DFT results

Calculations on trigonal Mg$_2$AsI (space group P3m1) with DFT (PBEsol) yield a heat of formation of -0.82 eV/atom.